Calculated properties

formula  space group  system  theory  energy of the highest-frequency phonon mode [meV]
BaPtAs2  Cmcm  -  PBEsol with spin–orbit coupling  27
ThCu2Si2  I4/mmm  -  DFT (r2SCAN)  51
Y2GaP  Cmcm  -  DFT (r2SCAN)  40
ordered Ga0.25Al0.75As  P-43m  free holes  PBEsol on HSE06 bands with spin–orbit coupling  48
YTiPt6  P4/mmm  -  DFT (r2SCAN)  30
Mg2Ni3Ga  R-3m  -  DFT (r2SCAN)  43
Ta2Te  P4/nmm  -  PBEsol with spin–orbit coupling  23
Sc3GeS2  Immm  -  DFT (r2SCAN)  37